Relaxed structures from a DFT study of the reaction O-H* + Si2Cl6 → O-Si(SiCl3)Cl2* + HCl (first ligand exchange; SiCl3 = trichlorosilyl) on 4H-SiC(0001), with one OH on each top Si atom

They can include metastable forms, forms that only their symmetry keeps from distorting, and reference structures, such as a clean host or a free molecule. Many lattices were held, and may come from another functional. Learned potentials proposed many of the starting structures, and made any amorphous part.

A slab (48 C, 6 Cl, 24 H, 12 O and 50 Si atoms), relaxed in r2SCAN+rVV10 with the first 36 atoms held:
140
Lattice="10.6518 0 0 -5.3259 9.2248 0 0 0 30" pbc="T T F"
H 0 0 6
H 5.326 0 6
H 2.663 1.538 6
H 7.989 1.538 6
H 0 3.075 6
H 5.326 3.075 6
H -2.663 4.613 6
H 2.663 4.613 6
H 0 6.15 6
H 5.326 6.15 6
H -2.663 7.688 6
H 2.663 7.688 6
C 0 0 7.098
C 5.326 0 7.098
C 2.663 1.537 7.098
C 7.989 1.537 7.098
C 0 3.075 7.098
C 5.326 3.075 7.098
C -2.663 4.612 7.098
C 2.663 4.612 7.098
C 0 6.15 7.098
C 5.326 6.15 7.098
C -2.663 7.687 7.098
C 2.663 7.687 7.098
Si 3.551 0 7.729
Si 8.877 0 7.729
Si 0.888 1.537 7.729
Si 6.214 1.537 7.729
Si -1.775 3.075 7.729
Si 3.551 3.075 7.729
Si 0.888 4.612 7.729
Si 6.213 4.612 7.729
Si -1.775 6.15 7.729
Si 3.551 6.15 7.729
Si -4.438 7.687 7.729
Si 0.888 7.687 7.729
C 3.551 0.002 9.616
C 8.877 0.001 9.616
C 0.888 1.537 9.616
C 6.214 1.537 9.616
C -1.775 3.077 9.616
C 3.551 3.076 9.616
C 0.888 4.612 9.617
C 6.214 4.612 9.616
C -1.775 6.151 9.616
C 3.551 6.151 9.616
C -4.438 7.687 9.616
C 0.888 7.686 9.616
Si 2.663 1.54 10.246
Si 7.989 1.54 10.246
Si 0 3.074 10.246
Si 5.326 3.074 10.246
Si -2.663 4.614 10.247
Si 2.663 4.614 10.247
Si 0 6.148 10.247
Si 5.326 6.149 10.247
Si -2.662 7.689 10.246
Si 2.663 7.689 10.246
Si -5.325 9.224 10.247
Si 0 9.223 10.246
C 2.664 1.543 12.13
C 7.989 1.543 12.129
C 0.001 3.071 12.13
C 5.326 3.071 12.129
C -2.662 4.618 12.13
C 2.664 4.618 12.13
C 0.001 6.146 12.13
C 5.327 6.146 12.13
C -2.662 7.693 12.13
C 2.663 7.692 12.129
C -5.325 9.221 12.13
C 0 9.221 12.129
Si 1.777 0.007 12.765
Si 7.101 0.007 12.764
Si 4.439 1.532 12.765
Si 9.764 1.532 12.764
Si 1.776 3.082 12.765
Si 7.101 3.083 12.764
Si -0.887 4.606 12.765
Si 4.439 4.607 12.766
Si -3.549 6.157 12.765
Si 1.776 6.157 12.765
Si -0.886 7.682 12.765
Si 4.439 7.682 12.764
C 1.783 0.019 14.658
C 7.107 0.018 14.655
C 4.446 1.52 14.657
C 9.77 1.521 14.656
C 1.782 3.093 14.656
C 7.107 3.094 14.656
C -0.881 4.595 14.658
C 4.445 4.597 14.659
C -3.544 6.169 14.657
C 1.782 6.169 14.657
C -0.881 7.671 14.657
C 4.444 7.671 14.655
Si 2.677 1.56 15.265
Si 8.001 1.559 15.264
Si 0.014 3.054 15.268
Si 5.339 3.056 15.267
Si -2.65 4.633 15.266
Si 2.675 4.634 15.267
Si 0.013 6.13 15.266
Si 5.339 6.132 15.266
Si -2.649 7.709 15.267
Si 2.676 7.709 15.265
Si -5.312 9.205 15.262
Si 0.014 9.205 15.268
O 2.781 1.64 16.914
O 8.095 1.637 16.914
O 0.117 2.976 16.918
O 5.443 2.982 16.917
O -2.546 4.707 16.916
O 2.767 4.707 16.916
O 0.114 6.053 16.917
O 5.451 6.064 16.914
O -2.534 7.784 16.916
O 2.781 7.787 16.914
O -5.214 9.129 16.911
O 0.115 9.126 16.918
H 1.978 2.002 17.325
H 7.296 2.019 17.316
H -0.679 2.604 17.332
H 4.641 2.622 17.33
H 1.963 5.078 17.316
H 7.306 5.074 17.329
H -0.688 5.684 17.323
H 4.656 5.707 17.344
H -3.327 8.149 17.342
H 1.981 8.152 17.327
H -0.683 8.746 17.322
H 4.622 8.795 17.321
Cl 1.916 0.43 19.849
Cl 9.249 0.522 19.814
Cl 3.845 5.983 19.885
Cl 7.168 5.926 19.956
Si 5.499 6.674 20.847
Si -5.098 9.029 20.794
Cl 0.226 0.527 22.693
Cl 5.443 6.042 22.778

A slab (48 C, 5 Cl, 23 H, 12 O and 50 Si atoms), relaxed in r2SCAN+rVV10 with the first 36 atoms held:
138
Lattice="10.6518 0 0 -5.3259 9.2248 0 0 0 30" pbc="T T F"
H 0 0 6
H 5.326 0 6
H 2.663 1.538 6
H 7.989 1.538 6
H 0 3.075 6
H 5.326 3.075 6
H -2.663 4.613 6
H 2.663 4.613 6
H 0 6.15 6
H 5.326 6.15 6
H -2.663 7.688 6
H 2.663 7.688 6
C 0 0 7.098
C 5.326 0 7.098
C 2.663 1.537 7.098
C 7.989 1.537 7.098
C 0 3.075 7.098
C 5.326 3.075 7.098
C -2.663 4.612 7.098
C 2.663 4.612 7.098
C 0 6.15 7.098
C 5.326 6.15 7.098
C -2.663 7.687 7.098
C 2.663 7.687 7.098
Si 3.551 0 7.729
Si 8.877 0 7.729
Si 0.888 1.537 7.729
Si 6.214 1.537 7.729
Si -1.775 3.075 7.729
Si 3.551 3.075 7.729
Si 0.888 4.612 7.729
Si 6.213 4.612 7.729
Si -1.775 6.15 7.729
Si 3.551 6.15 7.729
Si -4.438 7.687 7.729
Si 0.888 7.687 7.729
C 3.551 0 9.615
C 8.878 0.002 9.618
C 0.887 1.535 9.618
C 6.216 1.538 9.615
C -1.776 3.077 9.616
C 3.55 3.073 9.617
C 0.888 4.61 9.615
C 6.212 4.613 9.617
C -1.776 6.152 9.616
C 3.551 6.151 9.616
C -4.439 7.688 9.618
C 0.89 7.687 9.615
Si 5.328 0 10.243
Si 2.662 1.535 10.248
Si 7.991 1.54 10.248
Si -0.001 3.073 10.246
Si 5.326 3.074 10.246
Si -2.665 4.615 10.245
Si 2.665 4.613 10.244
Si 0.001 6.148 10.241
Si 5.325 6.151 10.25
Si -2.665 7.69 10.248
Si 2.666 7.689 10.248
Si -5.325 9.224 10.252
C 5.328 0 12.122
C 2.661 1.534 12.133
C 7.992 1.542 12.132
C -0.001 3.07 12.131
C 5.326 3.072 12.128
C -2.665 4.617 12.127
C 2.666 4.614 12.124
C 0.002 6.146 12.118
C 5.325 6.151 12.137
C -2.665 7.693 12.134
C 2.667 7.691 12.132
C 5.326 9.222 12.142
Si -0.883 7.684 12.749
Si 1.771 0.003 12.785
Si 7.102 0.006 12.762
Si 4.437 1.532 12.762
Si 9.765 1.531 12.776
Si 1.779 3.079 12.757
Si 7.101 3.08 12.766
Si -0.889 4.611 12.756
Si 4.441 4.608 12.765
Si -3.55 6.155 12.767
Si 1.776 6.153 12.755
Si 4.439 7.687 12.783
C 7.107 0.016 14.649
C 1.785 3.087 14.638
C -0.886 4.606 14.643
C 1.781 6.16 14.638
C -0.873 7.675 14.626
C 1.77 0.008 14.7
C -0.882 1.528 14.678
C 4.44 1.524 14.651
C 7.105 3.089 14.657
C 4.447 4.601 14.658
C -3.545 6.162 14.66
C 4.443 7.682 14.692
Si 0.019 3.078 15.243
Si 0.01 9.209 15.248
Si 2.674 1.561 15.275
Si 7.992 1.553 15.276
Si 5.336 3.057 15.267
Si -2.648 4.625 15.265
Si 2.673 4.628 15.251
Si 0.016 6.138 15.25
Si 5.34 6.133 15.277
Si -2.63 7.692 15.256
Si 2.66 7.699 15.269
Si 5.318 9.219 15.32
O 8.078 1.597 16.921
O 2.771 1.656 16.925
O 5.443 2.99 16.915
O 0.189 3.073 16.878
O -2.524 4.666 16.914
O 2.774 4.678 16.893
O 0.139 6.088 16.896
O 5.473 6.087 16.927
O -2.375 7.696 16.881
O 2.676 7.733 16.915
O 0.094 9.145 16.894
O 5.311 9.203 16.987
H 7.266 1.918 17.347
H 2.042 2.166 17.317
H 4.645 2.625 17.332
H 1.993 5.063 17.321
H -0.687 5.828 17.335
H 1.837 8.064 17.285
H -0.695 8.738 17.293
H -0.615 2.921 17.396
H 7.306 4.932 17.357
H 4.686 5.745 17.383
H -3.108 7.806 17.505
Si 5.068 9.13 18.573
Cl -3.862 8.359 19.437
Cl -0.458 1.755 19.454
Cl 3.482 5.93 19.63
Cl 1.558 8.661 19.69
Si 3.467 7.96 19.834
Cl 4.058 8.333 21.755

A slab (48 C, 5 Cl, 23 H, 12 O and 50 Si atoms), relaxed in r2SCAN+rVV10 with the first 36 atoms held:
138
Lattice="10.6518 0 0 -5.3259 9.2248 0 0 0 30" pbc="T T F"
H 0 0 6
H 5.326 0 6
H 2.663 1.538 6
H 7.989 1.538 6
H 0 3.075 6
H 5.326 3.075 6
H -2.663 4.613 6
H 2.663 4.613 6
H 0 6.15 6
H 5.326 6.15 6
H -2.663 7.688 6
H 2.663 7.688 6
C 0 0 7.098
C 5.326 0 7.098
C 2.663 1.537 7.098
C 7.989 1.537 7.098
C 0 3.075 7.098
C 5.326 3.075 7.098
C -2.663 4.612 7.098
C 2.663 4.612 7.098
C 0 6.15 7.098
C 5.326 6.15 7.098
C -2.663 7.687 7.098
C 2.663 7.687 7.098
Si 3.551 0 7.729
Si 8.877 0 7.729
Si 0.888 1.537 7.729
Si 6.214 1.537 7.729
Si -1.775 3.075 7.729
Si 3.551 3.075 7.729
Si 0.888 4.612 7.729
Si 6.213 4.612 7.729
Si -1.775 6.15 7.729
Si 3.551 6.15 7.729
Si -4.438 7.687 7.729
Si 0.888 7.687 7.729
C 8.878 0 9.618
C 0.887 1.537 9.618
C 6.216 1.539 9.616
C -1.776 3.075 9.616
C 3.551 3.072 9.616
C 0.887 4.611 9.615
C 6.212 4.615 9.617
C 3.551 6.15 9.616
C -1.777 6.151 9.616
C -4.439 7.689 9.618
C 0.89 7.688 9.615
C -1.775 9.223 9.616
Si 5.328 0.002 10.243
Si 2.662 1.533 10.247
Si 7.992 1.537 10.249
Si -0.002 3.074 10.248
Si 5.327 3.075 10.245
Si 2.664 4.611 10.242
Si 7.987 4.613 10.246
Si 0 6.15 10.241
Si 5.325 6.153 10.249
Si -2.665 7.688 10.249
Si 2.665 7.687 10.247
Si 0.001 0.001 10.253
C 0.001 0.003 12.142
C 5.328 0.005 12.123
C 2.661 1.53 12.131
C 7.993 1.536 12.135
C -0.002 3.075 12.134
C 5.327 3.076 12.127
C 2.666 4.61 12.121
C 7.987 4.611 12.129
C 0.001 6.152 12.12
C 5.325 6.156 12.134
C -2.665 7.688 12.135
C 2.666 7.686 12.131
Si -0.886 1.537 12.782
Si 4.437 1.54 12.76
Si 1.778 3.072 12.754
Si 7.102 3.071 12.767
Si -0.89 4.619 12.759
Si 4.44 4.615 12.76
Si 1.776 6.146 12.753
Si 7.101 6.146 12.769
Si -0.884 7.692 12.751
Si 4.439 7.693 12.779
Si -3.554 9.221 12.784
Si 1.775 9.223 12.765
C 4.438 1.545 14.648
C 1.785 3.072 14.636
C -0.885 4.628 14.649
C 4.446 4.618 14.649
C 1.782 6.139 14.638
C -0.875 7.697 14.631
C -0.879 1.542 14.692
C 7.107 3.063 14.655
C 7.106 6.139 14.661
C 4.443 7.697 14.681
C -3.551 9.216 14.697
C 1.778 9.217 14.653
Si 0.021 3.1 15.243
Si 2.678 4.607 15.242
Si 0.017 6.165 15.248
Si -0.001 0.001 15.322
Si 5.332 0.012 15.25
Si 2.674 1.545 15.268
Si 7.991 1.524 15.289
Si 5.339 3.081 15.262
Si -2.65 4.595 15.273
Si 5.338 6.149 15.275
Si -2.633 7.665 15.257
Si 2.664 7.676 15.264
O 5.415 0.062 16.895
O 8.06 1.482 16.931
O 2.785 1.577 16.919
O 5.457 3.126 16.909
O 0.211 3.171 16.878
O -2.523 4.521 16.916
O 2.811 4.585 16.89
O 0.155 6.227 16.898
O 5.462 6.168 16.919
O -2.409 7.575 16.885
O 2.701 7.616 16.911
O -5.315 9.217 16.985
H 4.586 0.286 17.342
H -0.654 6.551 17.328
H 1.851 7.317 17.28
H 7.239 1.187 17.357
H 2.017 1.957 17.372
H -0.601 3.332 17.383
H 4.611 3.269 17.358
H 7.327 4.193 17.352
H 1.964 4.591 17.359
H 4.634 6.023 17.403
H -3.164 7.308 17.431
Si 5.139 9.158 18.577
Cl -0.17 1.792 19.448
Cl -3.895 8.202 19.435
Cl 3.402 6.078 19.632
Cl 1.548 8.846 19.623
Si 3.44 8.118 19.822
Cl 3.992 8.488 21.754

A slab (48 C, 5 Cl, 23 H, 12 O and 50 Si atoms), relaxed in r2SCAN+rVV10 with the first 36 atoms held:
138
Lattice="10.6518 0 0 -5.3259 9.2248 0 0 0 30" pbc="T T F"
H 0 0 6
H 5.326 0 6
H 2.663 1.538 6
H 7.989 1.538 6
H 0 3.075 6
H 5.326 3.075 6
H -2.663 4.613 6
H 2.663 4.613 6
H 0 6.15 6
H 5.326 6.15 6
H -2.663 7.688 6
H 2.663 7.688 6
C 0 0 7.098
C 5.326 0 7.098
C 2.663 1.537 7.098
C 7.989 1.537 7.098
C 0 3.075 7.098
C 5.326 3.075 7.098
C -2.663 4.612 7.098
C 2.663 4.612 7.098
C 0 6.15 7.098
C 5.326 6.15 7.098
C -2.663 7.687 7.098
C 2.663 7.687 7.098
Si 3.551 0 7.729
Si 8.877 0 7.729
Si 0.888 1.537 7.729
Si 6.214 1.537 7.729
Si -1.775 3.075 7.729
Si 3.551 3.075 7.729
Si 0.888 4.612 7.729
Si 6.213 4.612 7.729
Si -1.775 6.15 7.729
Si 3.551 6.15 7.729
Si -4.438 7.687 7.729
Si 0.888 7.687 7.729
C 3.551 0.002 9.615
C 8.878 0.001 9.618
C 0.887 1.535 9.618
C 6.215 1.537 9.615
C -1.775 3.077 9.616
C 3.55 3.074 9.617
C 0.887 4.61 9.616
C 6.213 4.613 9.616
C -1.776 6.153 9.616
C 3.551 6.15 9.616
C -4.439 7.687 9.618
C 0.889 7.686 9.615
Si 2.661 1.537 10.249
Si 7.991 1.54 10.247
Si -0.001 3.072 10.248
Si 5.326 3.074 10.243
Si -2.663 4.615 10.244
Si 2.663 4.613 10.245
Si 0 6.148 10.243
Si 5.325 6.15 10.249
Si -2.664 7.692 10.247
Si 2.665 7.688 10.248
Si 0.001 9.224 10.243
Si -5.326 9.223 10.252
C 2.66 1.538 12.136
C 7.992 1.543 12.131
C 0 3.068 12.133
C 5.326 3.071 12.124
C -2.662 4.618 12.125
C 2.663 4.615 12.127
C 0.001 6.145 12.123
C 5.325 6.149 12.135
C -2.664 7.697 12.131
C 2.666 7.691 12.133
C 0.001 9.221 12.122
C 5.325 9.22 12.142
Si 1.77 0.005 12.784
Si 7.101 0.007 12.761
Si 4.439 1.531 12.758
Si 9.765 1.531 12.777
Si 1.777 3.082 12.765
Si 7.101 3.083 12.759
Si -0.886 4.607 12.76
Si 4.438 4.605 12.762
Si -3.547 6.158 12.76
Si 1.775 6.155 12.762
Si -0.886 7.682 12.755
Si 4.437 7.684 12.781
C 7.106 0.02 14.645
C 4.445 1.522 14.643
C 7.106 3.096 14.647
C -0.88 4.599 14.649
C -3.537 6.171 14.646
C 1.778 6.164 14.648
C -0.88 7.674 14.638
C 1.766 0.016 14.701
C 9.77 1.525 14.68
C 1.783 3.093 14.655
C 4.444 4.596 14.651
C 4.44 7.674 14.689
Si 2.683 1.567 15.265
Si 7.991 1.56 15.264
Si 0.018 3.069 15.268
Si 5.339 3.057 15.259
Si -2.648 4.634 15.251
Si 2.677 4.638 15.268
Si 0.013 6.136 15.256
Si 5.349 6.123 15.254
Si -2.639 7.703 15.266
Si 2.656 7.707 15.278
Si 0.012 9.208 15.25
Si 5.311 9.211 15.316
O 8.047 1.64 16.91
O 2.834 1.667 16.905
O 0.171 3.028 16.913
O 5.459 2.974 16.906
O -2.519 4.705 16.896
O 2.793 4.718 16.912
O 5.533 6.024 16.887
O 0.114 6.082 16.905
O -2.437 7.741 16.91
O 2.678 7.764 16.918
O 0.1 9.136 16.897
O 5.295 9.165 16.981
H 7.217 1.985 17.287
H 4.666 2.598 17.325
H 7.318 5.007 17.331
H 2.011 5.107 17.335
H -0.72 5.821 17.327
H 1.857 8.112 17.307
H -0.693 8.74 17.297
H 2.09 2.091 17.359
H -0.65 3.101 17.425
H 4.735 5.766 17.373
H -3.133 8.126 17.457
Si 5.035 9.133 18.569
Cl 1.541 0.363 19.414
Cl 4.552 7.314 19.387
Cl -1.643 3.25 19.601
Cl 6.926 0.654 19.681
Si 8.877 1.221 19.834
Cl 9.456 0.838 21.754

A slab (48 C, 5 Cl, 23 H, 12 O and 50 Si atoms), relaxed in r2SCAN+rVV10 with the first 36 atoms held:
138
Lattice="10.6518 0 0 -5.3259 9.2248 0 0 0 30" pbc="T T F"
H 0 0 6
H 5.326 0 6
H 2.663 1.538 6
H 7.989 1.538 6
H 0 3.075 6
H 5.326 3.075 6
H -2.663 4.613 6
H 2.663 4.613 6
H 0 6.15 6
H 5.326 6.15 6
H -2.663 7.688 6
H 2.663 7.688 6
C 0 0 7.098
C 5.326 0 7.098
C 2.663 1.537 7.098
C 7.989 1.537 7.098
C 0 3.075 7.098
C 5.326 3.075 7.098
C -2.663 4.612 7.098
C 2.663 4.612 7.098
C 0 6.15 7.098
C 5.326 6.15 7.098
C -2.663 7.687 7.098
C 2.663 7.687 7.098
Si 3.551 0 7.729
Si 8.876 0 7.729
Si 0.888 1.537 7.729
Si 6.214 1.537 7.729
Si -1.775 3.075 7.729
Si 3.551 3.075 7.729
Si 0.888 4.612 7.729
Si 6.214 4.612 7.729
Si -1.775 6.15 7.729
Si 3.551 6.15 7.729
Si -4.438 7.687 7.729
Si 0.888 7.687 7.729
C 3.551 0 9.615
C 8.878 0.002 9.618
C 0.887 1.535 9.618
C 6.216 1.538 9.616
C -1.776 3.077 9.616
C 3.551 3.073 9.617
C 0.888 4.61 9.615
C 6.212 4.613 9.617
C -1.776 6.152 9.616
C 3.551 6.151 9.616
C -4.439 7.687 9.618
C 0.89 7.687 9.615
Si 5.328 0 10.243
Si 2.662 1.535 10.248
Si 7.991 1.54 10.248
Si -0.001 3.073 10.247
Si 5.326 3.074 10.246
Si -2.665 4.615 10.245
Si 2.665 4.613 10.244
Si 0.001 6.148 10.241
Si 5.325 6.151 10.25
Si -2.665 7.69 10.248
Si 2.666 7.689 10.248
Si -5.326 9.224 10.252
C 5.328 0 12.122
C 2.66 1.535 12.133
C 7.992 1.543 12.132
C -0.001 3.07 12.131
C 5.326 3.072 12.128
C -2.666 4.617 12.128
C 2.666 4.615 12.124
C 0.001 6.146 12.118
C 5.324 6.151 12.137
C -2.665 7.693 12.133
C 2.667 7.692 12.133
C 5.326 9.222 12.142
Si -0.883 7.684 12.748
Si 1.771 0.003 12.784
Si 7.102 0.007 12.763
Si 4.437 1.533 12.762
Si 9.765 1.531 12.776
Si 1.778 3.079 12.757
Si 7.101 3.08 12.766
Si -0.89 4.611 12.756
Si 4.44 4.608 12.765
Si -3.551 6.155 12.767
Si 1.776 6.153 12.755
Si 4.439 7.687 12.783
C 7.106 0.017 14.649
C 1.784 3.088 14.639
C -0.887 4.607 14.643
C 1.781 6.16 14.639
C -0.874 7.676 14.625
C 1.77 0.008 14.699
C -0.882 1.527 14.679
C 4.438 1.525 14.651
C 7.105 3.088 14.657
C 4.447 4.601 14.657
C -3.546 6.162 14.661
C 4.442 7.682 14.692
Si 0.018 3.079 15.243
Si 0.015 6.14 15.25
Si 0.009 9.21 15.247
Si 2.673 1.561 15.276
Si 7.994 1.553 15.278
Si 5.336 3.057 15.266
Si -2.65 4.624 15.265
Si 2.673 4.628 15.251
Si 5.338 6.133 15.277
Si -2.63 7.691 15.254
Si 2.658 7.7 15.269
Si 5.32 9.218 15.321
O 8.085 1.598 16.923
O 2.77 1.655 16.925
O 5.444 2.992 16.915
O 0.183 3.075 16.878
O -2.525 4.662 16.914
O 2.779 4.679 16.893
O 0.138 6.092 16.896
O 5.464 6.085 16.927
O -2.374 7.694 16.879
O 2.671 7.736 16.915
O 0.092 9.147 16.892
O 5.317 9.196 16.989
H 2.036 2.155 17.32
H 4.642 2.638 17.334
H 1.996 5.059 17.325
H -0.691 5.851 17.337
H 1.829 8.062 17.28
H -0.699 8.75 17.295
H 7.268 1.896 17.354
H -0.625 2.931 17.392
H 7.298 4.893 17.362
H 4.672 5.742 17.376
H -3.111 7.752 17.505
Si 5.081 9.115 18.576
Cl -3.891 8.249 19.436
Cl -0.344 1.742 19.467
Cl 3.403 5.971 19.635
Cl 1.546 8.749 19.677
Si 3.437 8.002 19.834
Cl 4.027 8.363 21.758

A slab (48 C, 5 Cl, 23 H, 12 O and 50 Si atoms), relaxed in r2SCAN+rVV10 with the first 36 atoms held:
138
Lattice="10.6518 0 0 -5.3259 9.2248 0 0 0 30" pbc="T T F"
H 0 0 6
H 5.326 0 6
H 2.663 1.538 6
H 7.989 1.538 6
H 0 3.075 6
H 5.326 3.075 6
H -2.663 4.613 6
H 2.663 4.613 6
H 0 6.15 6
H 5.326 6.15 6
H -2.663 7.688 6
H 2.663 7.688 6
C 0 0 7.098
C 5.326 0 7.098
C 2.663 1.537 7.098
C 7.989 1.537 7.098
C 0 3.075 7.098
C 5.326 3.075 7.098
C -2.663 4.612 7.098
C 2.663 4.612 7.098
C 0 6.15 7.098
C 5.326 6.15 7.098
C -2.663 7.687 7.098
C 2.663 7.687 7.098
Si 3.551 0 7.729
Si 8.877 0 7.729
Si 0.888 1.537 7.729
Si 6.214 1.537 7.729
Si -1.775 3.075 7.729
Si 3.551 3.075 7.729
Si 0.888 4.612 7.729
Si 6.213 4.612 7.729
Si -1.775 6.15 7.729
Si 3.551 6.15 7.729
Si -4.438 7.687 7.729
Si 0.888 7.687 7.729
C 3.552 0 9.616
C 8.879 0.001 9.618
C 0.887 1.536 9.617
C 6.215 1.537 9.616
C -1.777 3.077 9.616
C 3.55 3.074 9.615
C 0.887 4.61 9.616
C 6.213 4.614 9.616
C -1.776 6.152 9.615
C 3.552 6.151 9.616
C -4.438 7.687 9.618
C 0.89 7.686 9.616
Si 2.663 1.536 10.246
Si 7.99 1.539 10.248
Si -0.003 3.072 10.245
Si 5.326 3.074 10.242
Si -2.664 4.616 10.245
Si 2.663 4.613 10.242
Si -0.001 6.149 10.244
Si 5.326 6.151 10.25
Si -2.663 7.69 10.249
Si 2.667 7.689 10.247
Si 0.002 9.223 10.244
Si -5.325 9.223 10.251
C 2.663 1.537 12.131
C 7.991 1.542 12.134
C -0.004 3.068 12.128
C 5.325 3.073 12.123
C -2.664 4.62 12.128
C 2.662 4.615 12.123
C -0.002 6.146 12.124
C 5.325 6.15 12.137
C -2.664 7.693 12.135
C 2.669 7.69 12.132
C -5.324 9.221 12.138
C 0.004 9.221 12.124
Si 1.774 0.004 12.779
Si 7.104 0.003 12.765
Si 4.443 1.531 12.756
Si 9.766 1.528 12.775
Si 1.772 3.079 12.753
Si 7.099 3.085 12.758
Si -0.889 4.607 12.76
Si 4.435 4.608 12.759
Si -3.55 6.157 12.772
Si 1.773 6.155 12.755
Si -0.885 7.685 12.763
Si 4.441 7.688 12.781
C 4.45 1.523 14.642
C 1.771 3.086 14.637
C 7.099 3.098 14.643
C -0.886 4.596 14.649
C 1.774 6.16 14.639
C -0.879 7.679 14.648
C 1.778 0.013 14.683
C 7.111 0.01 14.655
C 9.769 1.517 14.678
C 4.433 4.599 14.651
C -3.552 6.166 14.668
C 4.444 7.682 14.69
Si 2.683 1.564 15.242
Si 2.657 4.623 15.239
Si 7.986 1.562 15.258
Si 0.008 3.06 15.263
Si 5.332 3.061 15.256
Si -2.653 4.63 15.265
Si 0.006 6.136 15.259
Si 5.324 6.129 15.27
Si -2.646 7.694 15.282
Si 2.654 7.696 15.272
Si -5.317 9.21 15.322
Si 0.011 9.215 15.267
O 5.312 0.009 16.916
O 2.853 1.678 16.873
O 8.057 1.669 16.891
O 0.147 3.007 16.914
O 5.408 3.04 16.911
O -2.513 4.675 16.91
O 2.71 4.688 16.89
O 5.337 6.05 16.924
O 0.094 6.063 16.908
O -2.64 7.632 16.926
O 2.543 7.783 16.918
O -5.287 9.168 16.98
H 7.271 2.059 17.306
H 4.657 2.561 17.305
H 1.833 4.757 17.302
H 4.832 5.302 17.28
H -0.73 5.732 17.305
H 0.707 8.713 17.309
H 2.087 2.022 17.353
H -0.68 2.789 17.376
H 7.424 5.129 17.384
H 2.707 6.96 17.402
H -2.048 8.267 17.359
Si 5.416 9.024 18.58
Cl 1.865 0.476 19.374
Cl 9.317 0.968 19.47
Cl 3.498 5.993 19.616
Cl 6.818 5.748 19.702
Si 5.243 7.046 19.837
Cl 5.251 7.708 21.768
